Calculated properties

CuAl2-type AgIn2(101) surface, 11.2 Å thick | WC | work function φ 3.9 eV
MgCd3, (111) film, about 10 Å thick, with In for the outermost Cd | DFT (PBEsol) (remark: doubtful) | work function φ 3.9 eV
rhombohedral AlB3P2As2(11-20) surface [R3m, no. 160], 3.4 Å thick | DFT-LDA | surface energy per unit area 1.0 J m-2
monoclinic CsK5Cl6 [C2/m, no. 12] | PET-OMat-S (machine-learned potential) | incompressibility 15 GPa